r2SCAN predicts that the (201) face of iridium telluride (IrTe2) [#12] has a γ_surf of 0.60 J m-2.
r2SCAN gives chromium molybdenum nitride (CrMo17N36) [#160] a D_calc of 7.18 g/cm^3, a decomposition energy (negative if stable) of 62 meV/atom and a cohesive energy of the solid of 5.42 eV per atom.
r²SCAN+rVV10 gives Sc5Se5S2 [#12] a bulk modulus B_0 of 83 GPa.
r²SCAN+rVV10 gives AgBiOS [#129] a magnetic moment per atom of 0.00 μB per atom.
r2SCAN gives lead titanium technetium oxide (Pb16Ti15TcO48) [#107] a D_calc of 7.81 g/cm^3, a decomposition energy (negative if stable) of 6 meV/atom, a cohesive energy of the solid of 5.70 eV per atom and a N(E_F) of 0.00 per eV per atom.
r²SCAN+U gives CaLaFeWO6 [#4] a D_calc of 6.86 g/cm^3.
PBEsol predicts that Pb6IrO12 [R-3] has a magnetic moment per atom of 0.00 μB per atom.
r²SCAN+rVV10 gives skutterudite CoSb3 a magnetic moment per atom of 0.00 μB per atom.
HSE06+D3 gives cadmium indium tin phosphide (CdIn2SnP4) [#121] a calculated E_g (direct) of 1.48 eV, a calculated electronic band gap E_g with SOC included of 1.46 eV, a D_calc of 4.93 g/cm^3 and a decomposition energy (negative if stable) of 1 meV/atom.
r2SCAN gives L12-ordered AgAu3 a volume of 17.4 Å³ per atom.
r2SCAN gives the (113) face of copper gold germanide (Cu9Au2Ge) [#123] a γ_surf of 1.21 J m-2.
r²SCANh predicts that ordered Ca3Bi2Ge2.75Si0.25O12 [#82] has a volume of 13.5 Å³ per atom.
r2SCAN predicts that the (10-11) surface of Nb2AlC MAX phase [P63/mmc] has a γ_surf of 2.39 J m-2.
r2SCAN gives barium tin sulfide (BaSn3S4) [#6] a D_calc of 4.77 g/cm^3, a decomposition energy (negative if stable) of 43 meV/atom and a cohesive energy of the solid of 3.89 eV per atom.
r2SCAN predicts that the Sr-Ni compound SrNi3 [#166] has a formation energy from the elements of 0.05 eV per atom.
r²SCAN+rVV10 predicts that La5Sb4S [#87] has a formation energy from the elements of -1.69 eV per atom.
HSE06 predicts that ordered Cd0.2Zn0.8S [#156] has a formation energy from the elements of -0.91 eV per atom.
r²SCAN+U predicts that strontium nickel vanadium oxide (Sr23Ni24VO72) [#1] (remark: the magnetic order is undecided) has a maximum on-site magnetic moment of 0.91 μ_B and a saturation magnetisation μ_0M_s of 0.02 T.
r²SCAN+rVV10 gives 8H-SiC [#186] an electron effective mass m* of 0.39 m₀. In experiments on SiC (alpha, wurtzite, P63mc), the electron mass is 0.6 m_e (300 K).
r2SCAN predicts that EuIrIn2 [Cmcm] has a volume of 23.0 Å³ per atom.
r2SCAN gives C2H4N4 [Cc] a magnetic moment per atom of 0.00 μB per atom.
r2SCAN gives the Nb-Fe-Co compound Nb2FeCo3 [#194] a D_calc of 8.82 g/cm^3, a decomposition energy (negative if stable) of 86 meV/atom, a cohesive energy of the solid of 5.36 eV per atom and a N(E_F) of 1.11 per eV per atom.
HSE06 predicts that bismuth molybdenum oxide (Bi10Mo3O24) [#5] has a calculated bandgap of 3.82 eV.
r²SCAN+rVV10 predicts that AgB26N27 [#8] has a shear modulus of elasticity of 85 GPa and a Young's modulus E of 210 GPa.
PBEsol predicts that the Cd-Ga-Bi compound Cd2GaBi5 [#8] has a volume of 28.6 Å³ per atom.
r2SCAN gives scandium chromium carbide (Sc15CrC8) [#156] a formation energy from the elements of -0.51 eV per atom.
BEEF-vdW, on RPBE's structures predicts that the (130) face of titanium copper oxide (Ti3CuO) [#63] has a ΔE_ads of H* (DFT, BEEF-vdW) of -0.87 eV.
r²SCAN+rVV10 predicts that zinc indium tin oxide (ZnIn2SnO6) [#146] has a volume of 11.9 Å³ per atom.
HSE06 predicts that Sr2Al2SiO7 [Cmm2] has a volume of 13.6 Å³ per atom.
the study of a defect in DD-RSH-CAM (with r²SCAN's lattice and size correction) predicts that a Zn self-interstitial (Zn(i)) in Mg2ZnSeS2 [#36] has a donor level below the CBM (DD-RSH-CAM) of 1.49 eV and a DD-RSH-CAM depth of the defect's deepest level from the nearer band edge of 2.00 eV.
the study of doping limits (r²SCAN, against HSE06's band edges) gives chalcopyrite CdGeAs2 [#122] an n-type doping limit (E_CBM − E_F) of -0.61 eV, an E_pin(p-type) − E_VBM of -0.31 eV and a lower of the n-type and p-type doping limits of -0.61 eV.
r2SCAN gives hafnium zinc nitride (Hf3Zn3N) [#227] a magnetic moment per atom of 0.00 μB per atom.